Calculated properties

r²SCAN+rVV10 run on manganese aluminum silicide Mn2AlSi (I4/mmm), (100) surface plane, 5.6 Å film finished: electron work function = 4.42 eV